DFT results

Cl|Si2Ge2|H at −1% strain with 15×10¹² electrons per cm²
functional: LDA (rigid bands)
V$_{gate}$: 0.633 V
CET: 1.61 nm

CH3|Si1Ge1|F at +1% strain with 18×10¹² holes per cm²
functional: LDA (charged gate)
V$_{gate}$: -0.606 V
CET: 1.71 nm

CN–Si$_{2}$–Br layer stretched by 2% and carrying 2.5×10¹³ excess electrons per cm²
functional: r2SCAN meta-GGA
V$_{gate}$: -1.32 V
CET: 1.71 nm